{"formula": "beryllium molybdenum oxide BeMoO4", "sg": "P3_121, #152", "xc": "r²SCAN", "density [g/cm3]": 3.27, "energy above the convex hull of competing phases [meV/atom]": 4, "energy of cohesion [eV per atom]": 5.83}
{"formula": "Y5Si3", "sg": "P63/mcm", "xc": "GGA-PBE", "density [g/cm3]": 4.45, "energy above the convex hull of competing phases [meV/atom]": -43, "energy of cohesion [eV per atom]": 5.06, "N(EF) [per eV per atom]": 0.58, "expt.": "density 4.5 g/cm³ (D8_8)"}
{"formula": "Ba2Pd2Sn", "sg": "C2/c", "xc": "r²SCAN", "density [g/cm3]": 7.18, "energy above the convex hull of competing phases [meV/atom]": 44, "energy of cohesion [eV per atom]": 3.83, "N(EF) [per eV per atom]": 0.65}
{"formula": "rutile PbO2", "xc": "r²SCAN+rVV10", "density [g/cm3]": 9.49, "energy above the convex hull of competing phases [meV/atom]": -54, "energy of cohesion [eV per atom]": 3.96, "N(EF) [per eV per atom]": 0.04, "expt.": "density 9375 kg/m³, or 9.375 g/cm³ (tetragonal, 293 K), cohesive energy 232 kcal/mol"}
{"formula": "Bi2O2S", "sg": "Pnnm, #58", "xc": "r²SCAN+rVV10", "density [g/cm3]": 9.09, "energy above the convex hull of competing phases [meV/atom]": -45, "energy of cohesion [eV per atom]": 3.89}
{"formula": "neodymium cobalt silicide NdCoSi3", "sg": "I4mm, #107", "xc": "r²SCAN", "density [g/cm3]": 5.88, "energy above the convex hull of competing phases [meV/atom]": -2, "N(EF) [per eV per atom]": 0.34}
{"formula": "sodium palladium arsenide Na2PdAs2", "sg": "Cmcm, #63", "xc": "r²SCAN+rVV10", "density [g/cm3]": 4.50, "energy above the convex hull of competing phases [meV/atom]": 32, "energy of cohesion [eV per atom]": 3.07}
{"formula": "europium thorium fluoride EuThF6", "sg": "P-6m2, #187", "xc": "r²SCAN", "density [g/cm3]": 7.53, "energy above the convex hull of competing phases [meV/atom]": 28, "energy of cohesion [eV per atom]": 5.95, "N(EF) [per eV per atom]": 1.00}